Calculated properties

When the (100) face of Cu2InAlTe4 [I-42m] (t_film = 6.1 Å) is calculated with HISS, the valence band maximum below the vacuum level is 5.43 eV.

When a Mo substitutional on Zr (7-fold site) in Zr5InPb3 [P63/mcm] (1 out of 20) is calculated with hybrid DFT (HSE06), the electronic density of states near the Fermi level (within about 0.4 eV) is 0.486 states/eV per atom.

We ran DFT (r2SCAN) on Si substituting for P in Ga3AlP2As2 [Fmm2] (1 in 8) and found that its unit-cell edge length a is 7.887 Å, its cell length b is 7.853 Å, its c-axis lattice parameter is 11.19 Å, its mean distance between the dopant and its 4 nearest neighbours is 2.400 Å and its lattice volume change on a per-atom basis is 0.670 %.

We ran vdW-DF-cx on a neutral P monovacancy in B3N2P [C222] (72-atom host supercell) and found that its calculated widest gap in the density of states around E_F is 1.122 eV and its calculated gap between the highest occupied and lowest unoccupied levels is 0.202 eV.

We ran DFT (PBEsol) on the (110) face of Ni2MoGe3 [Pmc21] (t_film = 9.8 Å) and found that its electronic density of states near the Fermi level (within about 0.2 eV) is 0.477 states/eV per atom.

We ran TM on the (110) surface of PtAu3 [P4/mmm] (4.1 Å film) (remark: doubtful: it includes the strain energy of another functional's geometry) and found that its γ_surf is 1.72 J/m^2.

When SiGe3S8 [P1] is calculated with rVV10, the G_Hill is 9.22 GPa, the Young's modulus (Voigt–Reuss–Hill average) is 23.79 GPa, the max. Γ phonon freq. (computed cell) is 518.8 cm-1, the mixing energy relative to SiS2 and GeS2 in the P21/c structure is 0.853 meV atom⁻¹ and the Poisson's ratio (Voigt–Reuss–Hill average) is 0.290.

When the (11-20) surface of Mg2Zn3SSe4 [R3m] (4.0 Å film) is calculated with HISS, the valence band maximum below the vacuum level is 6.86 eV.

We ran hybrid DFT (HSE06) on the (001) face of Y2PtSi [P21/m] (t_film = 7.3 Å) (remark: doubtful: it includes the strain energy of another functional's geometry) and found that its γ_surf is 1.31 J/m^2.

We ran rVV10 on a sheet of CoSe2 [P-3m1] (2 layers) and found that its E_vac − E_F is 5.57 eV.

We ran BLYP+D3 on a neutral Br-on-Te antisite in Sr2TeBr2 [R-3m] (35-atom cell, from the pure elements) (remark: doubtful: it includes the strain energy of another functional's geometry) and found that its E_f is 0.76 eV.

We ran DFT (PBEsol) on the (11-20) face of CoWP2 [P63/mmc] (t_film = 4.9 Å) (remark: doubtful) and found that its electronic density of states near the Fermi level (within about 0.2 eV) is 0.592 states/eV per atom.

We ran DFT (r2SCAN) on a (001) thin film of Co3PtNi2 (about 10 Å thick, with copper in place of the outermost cobalt) and found that its electronic density of states near the Fermi level (within about 0.2 eV) is 0.775 states/eV per atom and its largest atomic spin magnetic moment is 2.017 μ_B.

When the (001) face of K2Pd3Te4 [Fmmm] (t_film = 6.7 Å) is calculated with DFT (LDA), the valence band maximum below the vacuum level is 3.69 eV.

When a Pt substitutional on Ge in GeBi2Te4 [R-3m] (1 out of 4) is calculated with DFT (LDA) (remark: doubtful), the cell spin magnetic moment is 0.250 μ_B and the largest atomic spin magnetic moment is 0.062 μ_B.

When Mg2Zn2SSeTe2 [P-4] is calculated with DFT (PBEsol), the m_e* is 0.14 m_0.

We ran DFT (PBEsol) on Sr2RuCuO6 [I4/m] and found that its electronic density of states near the Fermi level (within about 0.2 eV) is 0.570 states/eV per atom, its degree of spin polarisation around E_F is 67.09 %, its G_Hill is 51.81 GPa, its Young's modulus (Voigt–Reuss–Hill average) is 137.8 GPa, its elastic modulus C11 is 246.9 GPa and its elastic modulus C12 is 84.00 GPa.

We ran PET-OMAD-S (machine-learned potential) on Cd4Sn3GeAs8 [I-4m2] and found that its formation energy per atom is -0.05 eV atom⁻¹.

When the (100) face of zinc silicate [I-42m] (t_film = 7.1 Å) is calculated with hybrid DFT (HSE06) (remark: doubtful: it includes the strain energy of another functional's geometry), the γ_surf is 0.92 J/m^2.

We ran DFT (r2SCAN) on a neutral Ta antisite on the Ti site in Ti2TaNbC4 [Pmmm] (32-atom supercell, elemental reference states) and found that its E_f is 0.64 eV.

We ran PET-OMAD-S (machine-learned potential) on ZrAg2In [Fm-3m] and found that its formation energy per atom is -0.18 eV atom⁻¹.

We ran r²SCAN+rVV10 on an In substitutional on Ge in PbGeP2O8 [C2/c] (1 out of 4) and found that its cell spin magnetic moment is 0.993 μ_B and its largest atomic spin magnetic moment is 0.097 μ_B.

When Pb4Sn4S4Te3Se [Cm] is calculated with r²SCAN+rVV10 (remark: doubtful: it includes the strain energy of another functional's geometry), the formation energy per atom is -0.50 eV atom⁻¹.

We ran hybrid DFT (HSE06) on Au8Sn2SiGeSb4 [C2/m] and found that its atomic volume is 21.8 Å³/atom.